Calculations on CsRbAgCl7 [No. 119] with r2SCAN+D4 yield a conduction-band effective mass of 0.47 mₑ.